Within DFT-LDA, SrTaNb2O6 [Amm2] is found to have a volume of 12.3 Å³/atom.